Simulation summary

Within HSE06 ΔSCF on r²SCAN+rVV10 geometries, a C atom (in C12H14Hf; bonded to 3 C and Hf; one of 2 alike) of the adsorbed product of the step O-Hf(MeCp)2(OMe)* + H → O-Hf(MeCp)2* + MeOH (earlier: Hf(MeCp)2Me(OMe) binds at O-H and loses Me as CH4) on α-cristobalite SiO2(101) with 4.9 single silanols per nm² (coverage 0.61 per nm²) (remark: its lab check passed, but had no case like this; the product may have lower forms) is found to have a core-level C 1s binding energy (from the vacuum level of the adsorbate-free surface, calibrated to one measured line) of 290.10 eV.